DFT results

Q: What does HSE06 give for Sn4PbS5 (R-3m, No. 166)?
A: The theoretical band gap is 0.00 eV.

Q: What does MS-PBEl give for YSb (Pm-3m) (on the lattice of LaSb) (remark: doubtful)?
A: The mean Fermi velocity is 3.780 10⁵ m/s.

Q: What does PBEsol give for UPdGa (P-62m)?
A: The energy of formation is -0.30 eV/atom.

Q: What does N12-SX give for LiPdSr2As2 (P-6m2, No. 187) (+1% uniaxial strain along [010])?
A: The density of states within about 0.2 eV of the Fermi level is 0.240 states/eV per atom.

Task: estimate the PET-OMat-S (machine-learned potential) result for SrSiNbVO8 (P3).
Answer: lowest optical phonon at the zone centre (negative if imaginary) -40.18 cm⁻¹

Q: What does r2SCAN give for SnNb2O6 (C2/c, No. 15)?
A: The mean electron mass is 1.59 m_e.

Q: What does r2SCAN give for CuMgBa (P4/nmm, No. 129) (on the lattice of BaMgAu)?
A: The mean distance to the nearest neighbour is 2.972 Å and the mean distance from the Cu site to its 4 nearest neighbours is 2.742 Å.

Q: What does B3PW91 give for BeCu2GeS4 (Aem2) (remark: doubtful: it includes the strain energy of another functional's geometry)?
A: The energy relative to the I-4 order is 17.47 meV/atom.

Q: What does PBEsol give for CdAgCsTe2 (I-4m2, No. 119)?
A: The mean electron mass is 0.14 m_e.

Task: estimate the r2SCAN result for sodium titanium disulfide (P-3m1, No. 164).
Answer: density 3.095 g/cm³, mean distance to the nearest neighbour 2.567 Å, lattice constant a 3.512 Å, lattice constant c 6.782 Å and mean distance from the Ti site to its 6 nearest neighbours 2.483 Å

Q: What does MACE-MPA-0 (machine-learned potential) give for MoTiN2 (P-3m1, No. 164)?
A: The shear modulus (Hill average) is 164.7 GPa, the Young's modulus (Hill average) is 428.8 GPa, the elastic constant C11 is 578.7 GPa, the elastic constant C12 is 233.1 GPa, the elastic constant C13 is 230.6 GPa and the elastic constant C33 is 709.5 GPa.

Task: estimate the HSEsol result for NbLuSr2O6 (C2/m, No. 12).
Answer: theoretical band gap 4.73 eV